Sr6Co4O13 [C2/m] by r2SCAN+U => mean electron effective mass 4.90 electron masses
Tl2Fe3S4 [Ibam] by r²SCAN => mean electron effective mass 4.10 electron masses
Ba2Pu3O8 [C2/m] by r²SCAN => mean electron effective mass 23.00 electron masses
Bi3AuS5 [C2/m] by r2SCAN+rVV10 => mean electron effective mass 0.33 electron masses